First-principles data

## amorphous HfO2 with 6.7 OH per nm², trimethylindium adsorbed on a full inhibitor layer of aniline (bound by aniline + OH* → C6H6N* + H2O; 4.2 per nm²), less one molecule per cell,, 1.19 nm² cell
ωB97M-V//r²SCAN+rVV10 results
remark: not checked against measurements; one patch of a glass that a learned potential made
molecular adsorption energy (negative if bound): -0.88 eV